Computed values

## Hf2Zr3S7Se3, V substituting for Hf (next to 2 S and 4 Se) in a sheet, 1 in 4
DFT-PBEsol results
remark: doubtful: the cell isn't fully relaxed
work function: 5.68 eV

## Mg2YGa4 (C2/c, no. 15), (001) facet, 8.7 Å film
HISS results
work function: 3.97 eV

## YNi4P2 (P42/mnm, no. 136), (001) facet, 5.3 Å film
DFT-r2SCAN results
work function: 4.02 eV

## YZrB4 (P6/mmm), (11-20) surface, 6.4 Å film
HSEsol results
work function: 3.54 eV

## AgSO4 (I-4, no. 82), (100) facet, 8.8 Å film
DFT-r2SCAN results
work function: 7.47 eV

## In2PbF4, neutral lead-on-indium antisite in a sheet, 28-atom cell
DFT-HSE06 results
remark: doubtful
work function: 2.62 eV

## BaAuSn, (100) film, about 10 Å thick (on the ordered crystal's own axes), with Pb for the outermost Sn
DFT-PBEsol results
work function: 3.19 eV

## Mn2Rh3Ge, (010) film, about 13 Å thick (on the ordered crystal's own axes), with Re for the outermost Mn
DFT-r2SCAN results
remark: doubtful
work function: 4.90 eV

## NbPd2Al3 (P4/mmm, no. 123), (101) facet, 11.3 Å film
DFT-r2SCAN results
work function: 4.46 eV

## Ta2Sn (I4/mmm, no. 139), (101) facet, 9.8 Å film
r2SCAN+SOC results
work function: 3.36 eV

## Sc5PdGa4 (P4/mmm, no. 123), (110) facet, 7.0 Å film
DFT-PBEsol results
work function: 3.97 eV

## Sc3AuAl2, (110) film, about 10 Å thick
HISS+SOC results
remark: doubtful: this k-mesh is coarse for a metal
work function: 3.72 eV

## La5PAs4 (Immm), (010) surface, 12.2 Å film
DFT-PBEsol results
work function: 3.71 eV

## Pd4Au4Bi, (100) film, about 9 Å thick (on the ordered crystal's own axes), with Li for the outermost Au
DFT-r2SCAN results
work function: 4.10 eV

## MgSc2Ir, (110) film, about 9 Å thick (on the ordered crystal's own axes), with Co for the outermost Ir
HISS results
work function: 3.62 eV

## BaAuGe (P-6m2), (11-20) surface, 4.4 Å film
DFT-r2SCAN results
work function: 3.25 eV

## Ta6Mo (R-3), (10-11) surface, 8.2 Å film
HISS results
work function: 3.87 eV

## BaAg2 (P6/mmm, no. 191), (11-20) facet, 14.4 Å film
DFT-PBEsol results
work function: 3.03 eV

## V2WRh (P4/mmm), (110) surface, 8.6 Å film
HISS+SOC results
work function: 4.54 eV

## LaAg2Al2 (P4/nmm, no. 129), (100) facet, 8.8 Å film
GAM results
work function: 3.66 eV

## TiAu4 (I4/m, no. 87), (100) facet, 12.9 Å film
MS-B86bl results
work function: 4.93 eV

## Bi2Sb2STe5, neutral Bi vacancy (next to 2 S and 4 Te) in a sheet, 20-atom cell
DFT-r2SCAN results
remark: doubtful: the cell, or its vacuum, may be too small for this result
work function: 5.30 eV

## Sc5ZrP6 (C2/m, no. 12), (010) facet, 16.7 Å film
r2SCAN+SOC results
work function: 3.89 eV

## VRh3 (P63/mmc, no. 194), (0001) facet, 12.8 Å film
DFT-PBEsol results
work function: 5.15 eV